According to HSE06 on r²SCAN geometries, an In atom (bonded to 6 O at 2.13 to 2.27 Å) (the lower in coupling of 2 such) in amorphous In-Ga-Zn oxide (In:Ga:Zn = 5:1:6) (defect-free, quenched sample 1) (remark: such values missed their lab check, which had only other elements; a learned potential made the glass) has a quadrupole coupling constant C_Q of ¹¹⁵In of -96 MHz. According to PBE0-D3(BJ)//ωB97X-D3(BJ), dissociative electron capture by gaseous SbHCl2 to give SbCl2 + H⁻ (remark: not checked against measurements) has a 0 K thermochemical limit for the reaction of 1.91 eV. At the PBEsol level, polar o-ZrO2 with 6.25% of the cations replaced by Sr and 3.12% of the O sites left vacant as compensation ((001) film, biaxial strain ε = +2%, one quasi-random cation arrangement in a Zr30Sr2O62 cell) (remark: not checked against measurements) shows a theoretical Eg (counting any defect levels) of 3.43 eV. According to r²SCAN+rVV10//rev-vdW-DF2, Al(Me-amd) adsorbed on Al-terminated RuAl(100) (Me-amd: N,N'-dimethylacetamidinate) (remark: the same calculation in rev-vdW-DF2 missed its lab check) has a formation energy w.r.t. Al(s) + CH4(g) + NH3(g) + H2(g) of 3.95 eV. According to optB88-vdW//rev-vdW-DF2, the N(CH3)3/Co(0001) adsorption system (remark: the same calculation in rev-vdW-DF2 missed its lab check on binding energies) has a ΔG_ads (harmonic approximation, 200 °C, 10 Pa) of 0.18 eV, a ΔG_ads (harmonic approximation, 300 °C, 10 Pa) of 0.43 eV and a ΔG_ads (harmonic approximation, 400 °C, 10 Pa) of 0.68 eV. At the r²SCAN+rVV10 level, a single W adatom at a close-packed step of Cu(100) (remark: the adatom is metastable, as it's lower once it enters or rearranges the surface; functionals disagree on its spin) shows a distance to the nearest Cu atom at the step's foot of 2.50 Å, a Bader partial charge at the base of the step of 0.32 e and a magnitude of the Hirshfeld spin moment at the step's foot of 2.88 μ_B. At the r2SCAN level, an In atom (bonded to 6 O; to 5 O without the defect; 2.74 Å from the defect) at an O vacancy holding two H (charge +2; as one H on metal and a hydroxyl; the missing O was bonded to 2 In, 1 Ga and 1 Zn; nearest metals Zn at 2.0 Å, Ga at 2.1 Å, In at 2.5 Å, In at 2.9 Å and Ga at 3.2 Å) in amorphous phase of In-Ga-Zn-O with 1:2:1 cation stoichiometry (remark: such values missed their lab check, which had only other elements; a learned potential made the glass) shows a quadrupole coupling constant C_Q of ¹¹⁵In of -235 MHz and a η (EFG) of 0.79. At the RPBE on rescaled rev-vdW-DF2 geometries level, Al/Ir-terminated IrAl(110) with one Ir atom 2.3 Å below the surface replaced by H (H sits at the side of the vacancy, whose formation is included) (remark: the same calculation in rev-vdW-DF2 missed its lab check on pure metals) shows a substitution energy (H taken from gaseous ½ H2, Ir returned to solid Ir) of 1.63 eV and a segregation energy ΔE_seg referenced to a like site 4.4 Å beneath the surface (negative values favour this site) of -0.31 eV. According to HSE06 on r²SCAN geometries, an O atom (bonded to 2 In and 1 Ga; 1.87 Å from the defect) at interstitial H (charge +1; as a hydroxyl; nearest metals In at 2.5 Å, In at 2.6 Å, Ga at 2.6 Å, In at 2.6 Å and In at 2.7 Å) in a-InGaO (In:Ga = 2:1) (remark: such values missed their lab check; a learned potential made the glass) has a C_Q(¹⁷O) of -3.95 MHz. According to r²SCAN+rVV10, the ligand transfer F* + AlCl(CH3)2 → Cl* + AlF(CH3)2, which hands Cl to a top Ga atom (originally bonded to 3 F and 2 O) on fluorinated beta-Ga2O3(010), 11.6 F/nm² (1.37 nm² surface cell) (remark: the surface is metastable, as it has a lower form) has a Bader charge on the reacting Ga atom in the transition state of 2.02 e, a Bader charge on the reacting F atom in the transition state of -0.85 e, a Bader charge on the reacting Al atom in the transition state of 2.42 e and a Bader charge on the reacting Cl atom in the transition state of -0.62 e. According to PBEsol + SOC + Landauer transport, fcc-Ir(111)/N/fcc-Ir(111) with an interfacial N areal density of 3.5 nm⁻² (written bottom/top, close-packed rows ∥, the two leads aligned with each other) (remark: the same calculation in r2SCAN missed its lab check on sharp joins of pure metals; an idealized interface) has an ASR (area-specific resistance) of 0.287 fΩ m², an average probability of electron reflection of 34.2 % and a Landauer conductance divided by cross-sectional area of 1.192 ×10¹⁵ S/m². At the rev-vdW-DF2 level, (CH3)3CNH2* → (CH3)3CNH* + H* on the Mo/Si-terminated (110) surface of tetragonal MoSi2 (remark: this method missed its lab check) shows a forward activation barrier from the adsorbed reactant of 1.37 eV and a TS energy vs. gas-phase reactant of 0.00 eV. According to HISS, the complex formed by a N monovacancy and a Si monovacancy in β-Si3N4 (3-fold Si-coordinated N site, mean distance 1.74 Å, total magnetic moment 1 μB for q = 0 and 0 μB for q = -1, metastable configuration for q = 0) (remark: such values missed their lab check) has a vertical optical emission energy, conduction band to defect, charge 0 before capture of 3.90 eV, a vertical optical transition energy for electron ionization at q = -1 of 5.84 eV, an Eem for hole capture at q = -1 (vertical, if radiative) of 0.78 eV and a vertical valence-band-to-defect transition energy, initial charge 0 of 2.73 eV. At the r2SCAN level, Pd replacing Hf in monoclinic HfO2 (remark: the spin is unsure) shows an on-site magnetic moment of Pd in the -3 charge state, integrated over the PAW sphere of 0.74 μ_B. According to HSE06, a B interstitial defect in 2H-WS2 (P63/mmc, no. 194) has a r_min(B–S), charge state q = +1 of 1.65 Å, a r_min(B–S), charge state q = 0 of 1.66 Å and a r_min(B–S), charge state q = -1 of 1.70 Å. At the RPBE level, a regular Si-O bond near the interface of orthorhombic Hf0.5Zr0.5O2(100) on amorphous SiO2 (0.6 Å into the amorphous SiO2 from interface 1, total charge 0, reaction: among the atoms of Si-O + HF, a step that breaks Hf-O, Hf-O, Si-O, Si-F and O-H and forms Hf-O, Hf-O, Si-F, Si-O and O-H) (remark: one path at one site in one model; may include a change elsewhere in the stack; not checked against measurements) shows an energy of the initial state with respect to the neutral site plus free HF of -0.32 eV and an EFS − E(site⁰) − E(HF, gas) of 1.37 eV. According to PBEsol, ZrO2:Ti (Pca2₁, Ti on 6.25% of cation sites) ((001) film, biaxial strain ε = -2%, one quasi-random cation arrangement in a Zr30Ti2O64 cell) (remark: not checked against measurements) has a lattice constant a of 5.144 Å, a b of 4.929 Å and a lattice parameter c of 5.122 Å. At the r²SCAN + T-matrix and Boltzmann transport level, Zn replacing Be in wurtzite BeO (P63mc, no. 186) (direction-averaged, q = -2, n_def = 1e20 cm⁻³, carrier-phonon scattering not included) (remark: this method missed its lab check on dopants that give free carriers; the defect's scattering is probably a little low) shows a κL reduction at 300 K of 70 % and a 300 K thermal resistivity rise due to defects of 6.7 m K/kW. At the HSE06 level, Ru replacing Ga in wurtzite GaN (P63mc, no. 186) shows a r_min(Ru–N), charge state q = -1 of 2.12 Å and a Δr(Ru) from the lattice site, q = -1 of 0.08 Å. At the r²SCAN+rVV10 level, a surface Si atom (bonded to H, 3 Co and 3 Si; level with the adsorbate-free surface's top heavy atom) beside reacted SiHMe3 (split into C3H9Si (on Co) and H (on Co and Si)) on clean Si-Co-Si trilayer-terminated CoSi2(111) (coverage 0.91 × 10¹⁴ cm⁻²) (remark: other products may be lower) shows a d_Si-H of 1.71 Å, a smallest bond length d(Si–Co) of 2.21 Å, a d_max(Si–Co) of 2.24 Å and a bond distance R(Si–Si) of 2.60 Å. At the binary-encounter-Bethe (BEB) theory on Hartree-Fock orbitals with an ωB97M-V threshold level, gaseous PH(NH2) (name: amidohydridophosphorus) (remark: not checked against measurements; a structure keeps a stray imaginary mode) shows a maximum of the total ionization cross section σ_ion(E) for electron collisions of 6.79 Å² and an electron impact energy at maximum σ_ion of 64 eV. At the r²SCAN+rVV10//rev-vdW-DF2 level, scission of a ring bond in cyclo[CCHCHCHCHCH]*, yielding CHCHCHCHCCH*, on Mo(111) (remark: the same calculation in rev-vdW-DF2 missed its lab check) shows a forward activation barrier from the adsorbed reactant of 0.58 eV. At the PBE0-D3(BJ)//ωB97X-D3(BJ) level, the gas-phase dissociation Ir(C5Me5)(CO) → Ir(CO) + C5Me5 (remark: not checked against measurements; a ground state's spin is unsure) shows a D_0 of 3.30 eV. At the r²SCAN + Boltzmann transport with a constant mean free path level, PbTaS2 (P63/mmc) (r2SCAN structure) (remark: this method missed its lab check; may not be converged; so anisotropic that a polycrystal's value can lie far from the mean) shows a Hall carrier concentration nH at 295 K (from the magnitude of the mean RH) of 0.692 ×10²² cm⁻³ and a carrier Hall mobility normalised to a mean free path of 1 nm at 295 K of 4.23 cm² V⁻¹ s⁻¹.